Calculated properties

ordered In0.25Ga0.75Se0.75S0.25 in Pm, two-dimensional structure, 1 layer by r2SCAN+D3(BJ) -> electron effective mass 0.22 mₑ
ordered Mg0.8Zn0.2S0.8Te0.2 in Cm by PBEsol -> electron effective mass 0.22 mₑ
Pb6S5Te in C2/m by AM05 (remark: doubtful) -> electron effective mass 0.15 mₑ
Ca2AgGaSe4 in I-42m by MS2 -> electron effective mass 0.22 mₑ
In2V2O7 in C2/m by EV93 (remark: doubtful: the gap is so narrow that the bands may be inverted) -> electron effective mass 0.81 mₑ
CsIBr in Cm by r2SCAN (remark: doubtful) -> electron effective mass 0.91 mₑ
InRhF6 in C2/m, two-dimensional structure, 1 layer by HSE06+D3 -> electron effective mass 1.13 mₑ
Cs2RbAg3As2 in R-3m by WC -> electron effective mass 0.38 mₑ
KNa2Au3P2 in R-3m by r2SCAN -> electron effective mass 0.25 mₑ
ordered Ba1.5Ca0.5AuO2Cl in Pm by PBEsol -> electron effective mass 0.66 mₑ
ordered LiHf0.75Ti0.25RhPb in P-43m by LAK (remark: doubtful) -> electron effective mass 2.82 mₑ
Mg2Cd5HgS8 in Fmm2 by PBEsol -> electron effective mass 0.15 mₑ
Cd6ZnHgS6Te2 in P1 by r2SCAN -> electron effective mass 0.12 mₑ
AuSbTe in C2/c by PBEsol -> electron effective mass 0.15 mₑ
Na2PdH6 in Fm-3m by r2SCAN+rVV10 -> electron effective mass 0.42 mₑ
RaPtBr6 in R-3m by r2SCAN (remark: doubtful) -> electron effective mass 0.41 mₑ
Sn2ZrF8 in C2/m by r2SCAN+rVV10 (remark: doubtful) -> electron effective mass 1.47 mₑ
HfSn2SiO8 in Immm by HSE06 -> electron effective mass 0.33 mₑ
CsCuCdSe2 in Cmme by r2SCAN -> electron effective mass 0.29 mₑ
NaAgPbSe2 in P2/c by r2SCAN -> electron effective mass 0.31 mₑ
CaB2F8 in C2/m by HSE06 -> electron effective mass 0.78 mₑ
Cs2KMoBr3Cl3 in Fmm2 by LDA -> electron effective mass 1.77 mₑ
ordered InGa0.5Al0.5O3 in R-3 by HSE06 -> electron effective mass 0.27 mₑ
HfSnS3Se in Imm2 by TASK -> electron effective mass 0.48 mₑ
NaAgIn2Te4 in I-42m by PBEsol (remark: doubtful: the gap is so narrow that the bands may be inverted) -> electron effective mass 0.06 mₑ
RhTeCl in C2/m by optB88-vdW (remark: doubtful) -> electron effective mass 0.45 mₑ
SnGeSiC7 in Cm by r2SCAN -> electron effective mass 0.64 mₑ
CdZn3STe3 in Pmm2 by PBEsol -> electron effective mass 0.09 mₑ
SiP in R3m, two-dimensional structure, 2 layers by HSE12 -> electron effective mass 0.25 mₑ
Al2S2Se in C2/m by LDA -> electron effective mass 0.63 mₑ
ordered PbSe0.8Te0.2 in Immm by LDA (remark: doubtful: the gap is so narrow that the bands may be inverted) -> electron effective mass 0.11 mₑ
MoTe2 in P-6m2, sheet, 1 layer by LAK -> electron effective mass 0.53 mₑ